Computed values

* rhombohedral ScGeBiTe₄ (#160), Ti incorporated on the Sc sublattice, 1-in-4 replacement: DFT-HSE06 theoretical ε(lowest unoccupied) − ε(highest occupied) 0.000 eV, net magnetic moment of the simulation cell (spin only) 1 Bohr magnetons, largest local magnetic moment (spin contribution) 0.986 Bohr magnetons
* Fe2PtPd (Pmmm), (110) surface, 8.7 Å film: DFT-PBEsol magnetic moment 1.67 μB per atom